DFT results

MoS$_{2}$, sheet, 180°-twisted bilayer, S-on-S stacking by LDA -> electron affinity χ 4.42 eV